Computed values

r²SCAN run on Mg2Cd5HgTe8 (space group Cm), antimony on the tellurium site (Sb_{Te}) (site 4 of 6), 6.25% Sb substitution finished: lattice constant a = 15.95 angstrom, lattice parameter b = 9.211 angstrom, c-axis lattice parameter = 8.043 angstrom, ⟨d⟩ from the doped site to its 4 NNs = 2.786 angstrom, ΔV/V (per-atom volumes) = -0.134 %
GGA-PBEsol run on CrRh4CuGa2 (space group P4/mmm), germanium on the gallium site (Ge_{Ga}) (site 2 of 2), 1/8 substitution finished: lattice constant a = 4.170 angstrom, c-axis lattice parameter = 6.019 angstrom, ⟨d⟩ from the doped site to its 8 NNs = 2.548 angstrom, ΔV/V (per-atom volumes) = 0.071 %
r²SCAN run on Zr2VPdN (space group P4/mmm), carbon on the nitrogen site (C_{N}), 1/6 substitution (remark: doubtful: the cells may be in different spin or electronic states, so their differences needn't come from the stated change) finished: lattice constant a = 4.495 angstrom, c-axis lattice parameter = 3.899 angstrom, ⟨d⟩ from the doped site to its 2 NNs = 1.958 angstrom, ΔV/V (per-atom volumes) = 1.508 %
r²SCAN+D3(BJ) run on MgBrAt (space group C2/m), aluminum on the magnesium site (Al_{Mg}), 1/12 substitution finished: lattice constant a = 14.69 angstrom, lattice parameter b = 4.105 angstrom, c-axis lattice parameter = 6.960 angstrom, ⟨d⟩ from the doped site to its 6 NNs = 2.900 angstrom, ΔV/V (per-atom volumes) = 0.319 %
r²SCAN run on Ag19AuSn8 (space group P1) finished: lattice constant a = 7.263 angstrom, lattice parameter b = 9.284 angstrom, c-axis lattice parameter = 9.311 angstrom
r²SCAN+rVV10 run on As2Se3 (space group C2/m), tellurium on the arsenic site (Te_{As}) (3-fold site), 8.33% Te substitution finished: lattice constant a = 13.68 angstrom, lattice parameter b = 3.820 angstrom, c-axis lattice parameter = 9.515 angstrom, ⟨d⟩ from the doped site to its 3 NNs = 2.650 angstrom, ΔV/V (per-atom volumes) = 2.586 %
r²SCAN run on Nb2GaC MAX phase, mercury on the gallium site (Hg_{Ga}), 1/8 substitution finished: lattice constant a = 3.148 angstrom, c-axis lattice parameter = 13.65 angstrom, ⟨d⟩ from the doped site to its 12 NNs = 3.026 angstrom, ΔV/V (per-atom volumes) = 1.364 %
r²SCAN run on Hf4Bi2AsP (space group P-3m1) finished: lattice constant a = 3.886 angstrom, c-axis lattice parameter = 13.35 angstrom
r²SCAN run on TaIr2Cu (space group I4/mmm) finished: lattice constant a = 4.011 angstrom, c-axis lattice parameter = 7.186 angstrom
GGA-PBEsol run on Sc3Ir2Co (space group P-3m1) finished: lattice constant a = 4.467 angstrom, c-axis lattice parameter = 10.94 angstrom, mass density = 10.16 g/cc, average nearest-neighbour interatomic distance = 2.712 angstrom, shortest nearest-neighbor distance = 2.697 angstrom
r²SCAN run on TiRh7 (space group Fm-3m), zirconium on the titanium site (Zr_{Ti}), 1/4 substitution finished: lattice constant a = 7.645 angstrom, ⟨d⟩ from the doped site to its 12 NNs = 2.752 angstrom, ΔV/V (per-atom volumes) = 1.082 %
r²SCAN run on Ca3ZnO (space group R-3m), fluorine on the oxygen site (F_{O}), 1/7 substitution finished: lattice constant a = 6.817 angstrom, c-axis lattice parameter = 8.351 angstrom, ⟨d⟩ from the doped site to its 6 NNs = 2.507 angstrom, ΔV/V (per-atom volumes) = 1.089 %
r²SCAN+rVV10 run on Tl5InS4 (space group C2/m) finished: lattice constant a = 17.73 angstrom, lattice parameter b = 3.955 angstrom, c-axis lattice parameter = 8.230 angstrom, mass density = 7.665 g/cc, average nearest-neighbour interatomic distance = 2.776 angstrom, conventional unit-cell parameter β = 108.3 deg
r²SCAN run on AlB2-type MgB2 (space group P6/mmm), Lu substituting for Mg, 1 in 24 finished: lattice constant a = 3.075 angstrom, c-axis lattice parameter = 3.525 angstrom, ⟨d⟩ from the doped site to its 12 NNs = 2.528 angstrom, ΔV/V (per-atom volumes) = 0.876 %
r²SCAN run on V2MoAu (space group P4/mmm) finished: lattice constant a = 3.143 angstrom, c-axis lattice parameter = 6.011 angstrom
HSE06 run on Rb2CaBr4 (space group C2/m) finished: lattice constant a = 14.34 angstrom, lattice parameter b = 4.404 angstrom, c-axis lattice parameter = 9.197 angstrom, mass density = 3.424 g/cc, average nearest-neighbour interatomic distance = 3.075 angstrom, conventional unit-cell parameter β = 117.6 deg